Computed values

1. RuRhPtAl3 (Amm2), -3% biaxial strain in the (001) plane: vdW-DF-cx electronic DOS in a window of about ±0.2 eV centered on the Fermi energy 0.204 states/eV per atom
2. Cs$_{4}$AuCl$_{3}$ (Pm$\bar{3}$m): BEEF-vdW compression modulus 10 GPa
3. AlB$_{2}$ (P6/mmm): PET-OMAD-S (machine-learned potential) elastic stiffness coefficient c$_{44}$ 26.81 GPa, maximum zone-centre phonon frequency ω$_{max}$ of the modelled cell 952.5 cm^-1, Poisson's ratio (Voigt–Reuss–Hill average) 0.262
4. OsPdSb (F-43m): PBEsol cell volume per atom 18 Å3/atom
5. tetragonal CaWO$_{4}$: r²SCAN formation energy -2.9 eV per atom; vs experiment: formation enthalpy = -1645.2 kJ/mol (single crystal, 298 K)
6. Hf$_{2}$WPd (P4/mmm), uniaxial [110] strain of +3%: PET-OMat-S (machine-learned potential) lowest zone-centre optic mode frequency (negative when imaginary) 79.53 cm^-1
7. B2 AuMg, ε$_{biax}$ = +2.25% in the (001) plane: HSE12+SOC (remark: doubtful: the k-mesh, or the interpolation on it, may be too coarse) lowest zone-centre optic mode frequency (negative when imaginary) 188.8 cm^-1
8. CdAl$_{2}$Te$_{4}$ (P4/nbm): optPBE-vdW formation energy -0.3 eV per atom
9. Fe2AlGa3O8 (R-3m): PBEsol (remark: not the ground state) elastic stiffness coefficient c$_{13}$ 120.8 GPa, elastic stiffness coefficient c$_{33}$ 305.9 GPa, elastic stiffness coefficient c$_{44}$ 62.06 GPa, maximum atom-resolved spin moment 3.285 μB, Poisson's ratio (Voigt–Reuss–Hill average) 0.336, isotropic aggregate V$_{P}$ 7.151 km/s
10. Hf$_{2}$GaO (R3m): PBEsol (remark: without LO-TO splitting) maximum zone-center phonon frequency (no LO-TO splitting) 458 cm^-1
11. YAu$_{5}$ (F$\bar{4}$3m): MACE-MPA-0 (machine-learned potential) formation energy -0.4 eV per atom
12. Co$_{2}$SiGe$_{2}$ (P$\bar{3}$m1): RPA@r2SCAN formation energy -0.1 eV per atom